Formula	Case	Theory	Remark	Energy of the crystal that it was cut from relative to the bulk monoclinic (P21/c) phase [meV per cation]
substrate-free HfO₂ film with a thickness of 3 cation layers, cut parallel to the (111) plane of the polar Pca21 crystal	polar axis along c, 4 × (O → 2 F) per face per 45 Å² cell, face polarity as cut	r2SCAN on r2SCAN+rVV10 geometries	not checked against measurements	61.7
substrate-free Hf₀.₅Zr₀.₅O₂ film with a thickness of 8 cation layers, cut parallel to the (101) plane of the polar Pca21 crystal	polar axis along c, alternating Hf and Zr planes, 4 H₂O adsorbed per 37 Å² surface cell on each side	r2SCAN+rVV10	not checked against measurements	38.7
t-ZrO₂ (001) slab in vacuum (P42/nmc, 6 cation layers)	indices w.r.t. 3.6×3.6×5.2 Å cell, O swapped for 2 F on both sides, 1× per side per 26 Å²	r2SCAN+rVV10	not checked against measurements	60.9